| Formula | Case | Method | Remark | Result |
|---|---|---|---|---|
| F-43m phase of SiGe with Mg-for-Ge substitution at 6.25% of the Ge positions (doping level 1.5×10²¹ cm⁻³) | ordered alloy, periodic array of neutral dopants, at the undoped r2SCAN lattice, no spin-orbit coupling | LAK on r2SCAN geometries | the same calculation in HSE06 missed its lab check | optical effective mass (undoped host with as many holes in rigid bands) 0.405 m_e; unscreened plasma energy (undoped host with as many holes in rigid bands) 3.16 eV |
| CO adsorbed on Ge(111), with one H on each top Ge atom | coverage 0.80 per nm², intact | r2SCAN+rVV10 | - | deformation energy of the surface 0.00 eV; deformation energy of the adsorbate 0.00 eV; interaction energy of the deformed adsorbate and surface -0.07 eV; nonlocal dispersion term of the adsorption energy -0.06 eV; zero-point energy change on adsorption 0.01 eV; highest harmonic wavenumber of the adsorbate 2187 cm-1 |
| amorphous ternary oxide containing indium and zinc in a mole ratio of 1 to 2 | In atom (with a share of the trapped electrons; neighbours O at 2.18, 2.21, 2.22 and 2.35 Å; nearest metal Zn at 2.65 Å; 1.7 Å from the defect) at an O vacancy (charge 0; the missing O was bonded to 2 In and 2 Zn; nearest metals In at 1.7 Å, Zn at 2.1 Å, Zn at 2.4 Å, In at 2.6 Å and Zn at 3.2 Å) | r2SCAN ΔSCF | not checked against measurements; a learned potential made the glass; it may ionize in a larger cell | core-level In 3d binding-energy shift (relative to its element's mean in the defect-free film) -0.32 eV |
| amorphous ternary oxide containing indium and zinc in a mole ratio of 2 to 1 | In atom (bonded to 5 O and 1 H; to 6 O without the defect; 1.99 Å from the defect) at an O vacancy holding two H (charge 0; as two H on metals; the missing O was bonded to 4 In; nearest metals In at 1.9 Å, In at 2.1 Å, In at 2.4 Å, In at 2.6 Å and In at 3.4 Å) | DFT (r2SCAN) | such values missed their lab check, which had only other elements; a learned potential made the glass; the sign means little, as η is near 1 | quadrupole coupling C_Q of ¹¹⁵In -165 MHz; field-gradient asymmetry η 0.96 |
| pristine Ni(111) | ordered monolayer of the phosphonic acid C18H39O3P (R-PO(OH)2 → RPO3* + H2, R = octadecyl), 3.21 molecules per nm², 1 per cell | BEEF-vdW on rev-vdW-DF2 geometries | this kind of calculation missed its lab check; such changes were mostly too negative | change in work function on coating -0.72 eV |
| bare surface of amorphous InGaZnO<sub>4</sub> | band of the rock of CH3 bonded to Ga (2 modes per cell) at the reacting site after the step AlMe2* → AlMe* + Me* (earlier: AlMe3 monomer dissociates at its bond to Me), 1.2 nm² cell | DFT-PBEsol | not checked against measurements; one small patch, and a learned potential made the glass; the product may have lower forms; rough, from few k-points | infrared intensity (per cell, summed over both in-plane directions) 120 km/mol |
| OH/H-terminated Si<sub>0.5</sub>Ge<sub>0.5</sub>(100) (OH on Si and H on Ge of each dimer, alternating sides along the row) | N atom (in C8H26N4Sn; bonded to 2 C and Sn) of reacted Sn(NMe2)4 (turned into C8H26N4Sn (with H2 from the slab, on Ge)), coverage 0.82 per nm² | r2SCAN+rVV10 | one random arrangement of the alloy; other products may be lower | bond length N-C 1.44 Å; bond length N-Sn 2.05 Å; height above the adsorbate-free surface's top heavy atom 2.4 Å |
| (Sr, W) co-doped monoclinic HfO<sub>2</sub> (P21/c) with 3.12% Sr and 3.12% W on the cation sites | stress-free, one quasi-random Hf30SrWO64 cell | DFT-PBEsol | - | mean static permittivity (at fixed strain) 19.1; lowest principal static permittivity (at fixed strain) 15.5; middle principal static permittivity (at fixed strain) 19.9; highest principal static permittivity (at fixed strain) 21.9 |